At the PBEsol level, Fe5Co2Ni (I4/mmm) (-1% biaxial strain in the (001) plane) shows a magnetic moment per atom of 2.16 μ_B/atom.
According to MS-PBEl, NaCrF$_6$ (Fm-3m, no. 225) has a magnetic moment per atom of 0.12 μ_B/atom.
At the HSE06 level, BaSrCo$_4$O$_8$ (P-3, no. 147) shows a magnetic moment per atom of 0.29 μ_B/atom.
At the PBEsol level, ZnV$_2$O$_4$ (I4$_1$/amd, no. 141) ((100) in-plane biaxial strain of +2%) shows a magnetic moment per atom of 0.00 μ_B/atom.